Simulation summary

* hexagonal H₄NF: PBE (remark: doubtful) hole mass (harmonic mean over directions) 7.569 m_e
* MoSSe (P6̄m2): optB88-vdW volume 19.8 Å³/atom